First-principles data

r2SCAN+D3(BJ) gives ordered NbWS2.5TeSe0.5 in Pm a mean distance from Se to its 3 nearest neighbours of 2.590 Å and a mean distance from Te to its 3 nearest neighbours of 2.775 Å. PBE+D3(BJ) gives ordered W0.25Mo0.75Se0.25S1.25Te0.5 in Pm a mean distance from Se to its 3 nearest neighbours of 2.544 Å and a mean distance from S to its 3 nearest neighbours of 2.405 Å. PBE+D3(BJ) predicts that ordered Bi2Se0.5S2.5 in Pm has a mean distance from Se to its 3 nearest neighbours of 2.843 Å and a mean distance from S to its 3 nearest neighbours of 2.826 Å. PBE+D3(BJ) gives ordered MoS1.25Te0.5Se0.25 in Pm a mean distance from Se to its 3 nearest neighbours of 2.518 Å and a mean distance from Te to its 3 nearest neighbours of 2.704 Å. PBE+D3(BJ) gives ordered Sb2Se0.5S1.5Te in Pm a mean distance from Se to its 3 nearest neighbours of 2.820 Å and a mean distance from S to its 3 nearest neighbours of 2.803 Å. PBE predicts that Ca4Se3SO12 in Pm has a mean distance from Se to its 3 nearest neighbours of 1.738 Å and a mean distance from S to its 3 nearest neighbours of 1.561 Å. r2SCAN predicts that ZrSe2 in P21/c has a mean distance from Se to its 3 nearest neighbours of 2.742 Å. PBE+D3(BJ) gives ordered In0.75Ga0.25Se in Pm a mean distance from Se to its 3 nearest neighbours of 2.617 Å. PBE+D3(BJ) gives ordered InSe0.75S0.25 in Pm a mean distance from Se to its 3 nearest neighbours of 2.654 Å. PBE+D3(BJ) predicts that ReWS2TeSe in Pm has a mean distance from Se to its 3 nearest neighbours of 2.532 Å and a mean distance from Te to its 3 nearest neighbours of 2.739 Å. rVV10 gives ordered GeS0.25Se0.75 in Pm a mean distance from Se to its 3 nearest neighbours of 2.623 Å. r2SCAN+D3(BJ) predicts that ZrHf2SSe5 in Cm has a mean distance from Se to its 3 nearest neighbours of 2.670 Å.